- zirconium disilicide in Cmcm, calcium diffusing by the vacancy mechanism, Si-site substitution with a V_Si partner, c < a < b setting, rich conditions bounded by elemental references or zero vacancy formation energy, other phases neglected: r2SCAN (remark: this method missed its lab check; diffusion in real samples may be far faster) Q with thermal equilibrium vacancies (Zr-rich limit) 0.80 eV, Q with thermal equilibrium vacancies (Si-rich limit) 1.59 eV